Calculated properties

Crystal & Space group & Functional & Net moment [μB per atom] \\
\hline
tetragonal Ta$_{3}$V$_{7}$O$_{25}$ & P4/n & r2SCAN meta-GGA & 0.0 \\
orthorhombic PdGe & Cmcm & r2SCAN meta-GGA & 0.0 \\
La6SnGe2S14 & P3 & r2SCAN meta-GGA & 0.0 \\
rhombohedral SrMgTe$_{2}$ & R-3m & r2SCAN+rVV10 & 0.0 \\